DFT results

| Formula | Space group | Theory | Energy of mixing from CdTe and CdSe in the F-43m structure [meV/atom] |
|---|---|---|---|
| Cd2TeSe | P-4m2 | PET-OMat-S (machine-learned potential) | 12.14 |